tetragonal LaCuAlSi2 in I4mm, fixed LaPtAlSi2 cell by rVV10 => electronic density of states near the Fermi level (within about 0.2 eV) 0.280 states/eV per atom
tetragonal ZrNbP in I4/mmm by r2SCAN => electronic density of states near the Fermi level (within about 0.2 eV) 0.495 states/eV per atom
cubic MgTiCuZn in F-43m by LDA => electronic density of states near the Fermi level (within about 0.2 eV) 0.524 states/eV per atom, mean Fermi speed 4.151 10⁵ m/s
A15 Nb3Si in Pm-3n, +2% biaxial strain in the (001) plane by PBEsol => electronic density of states near the Fermi level (within about 0.2 eV) 1.328 states/eV per atom, E(ε) − E(0) 14.22 meV/atom, average in-plane stress (tensile positive) 6.829 GPa
NiCu4 in I4/m by optPBE-vdW => electronic density of states near the Fermi level (within about 0.2 eV) 0.436 states/eV per atom
C54-titanium disilicide, ε = +2.4% along [100], all other strain components zero by LDA => electronic density of states near the Fermi level (within about 0.2 eV) 0.375 states/eV per atom
trigonal Ti2N (dititanium nitride) in P-31m by WC => electronic density of states near the Fermi level (within about 0.2 eV) 0.854 states/eV per atom
monoclinic Ag2CuSiSSe3 in Cm, fixed Ag2CdSiSSe3 cell by r2SCAN => electronic density of states near the Fermi level (within about 0.2 eV) 0.757 states/eV per atom
tetragonal CoAuSn4 in P4/mmm by PBEsol => electronic density of states near the Fermi level (within about 0.2 eV) 0.469 states/eV per atom, G_VRH 24.77 GPa, isotropic Young's modulus in the Voigt–Reuss–Hill (VRH) scheme 68.00 GPa, elastic modulus C11 125.0 GPa, elastic modulus C12 78.31 GPa, elastic modulus C13 66.79 GPa
W2N in Pnnm, on the lattice of Nb2N by PBEsol => electronic density of states near the Fermi level (within about 0.2 eV) 0.560 states/eV per atom, free-carrier plasma energy averaged over all directions 5.071 eV, directionally averaged resistivity–mean free path product 9.759 10⁻¹⁶ Ω m²
La2Cu2GeSn in P-6m2 by HSEsol => electronic density of states near the Fermi level (within about 0.2 eV) 0.249 states/eV per atom
HfAlC2 in P4/mmm, +2.4% uniaxial strain along [001], other dimensions held by MS0 => electronic density of states near the Fermi level (within about 0.2 eV) 0.574 states/eV per atom, mean Fermi speed 4.574 10⁵ m/s, E(ε) − E(0) 5.820 meV/atom, uniaxial tensile stress (negative in compression) 7.107 GPa